Calculated properties

Tm$_{6}$C$_{2}$O$_{2}$N (space group P$\bar{3}$m1) / r²SCAN / bulk modulus 121 GPa
Sc$_{2}$LuLaO$_{6}$ (space group Pmc2$_{1}$) / r²SCAN / bulk modulus 173 GPa
Au$_{2}$CuO$_{4}$ (space group I4$_{1}$/a) / r2SCAN+U / bulk modulus 53 GPa
AlLiSi$_{3}$As$_{4}$ (space group Pmc2$_{1}$) / r2SCAN+rVV10 / bulk modulus 40 GPa
CaGe (space group Pnma) / r²SCAN / bulk modulus 51 GPa
Ba2CeThAs4 (space group Imma) / r2SCAN+rVV10 / bulk modulus 61 GPa
Sn$_{2}$Sb$_{2}$Te$_{2}$Se$_{3}$ (space group P$\bar{3}$m1) / r²SCAN / bulk modulus 27 GPa
ordered Ba$_{0.5}$Sr$_{0.5}$Te (space group R$\bar{3}$m) / r²SCAN / bulk modulus 33 GPa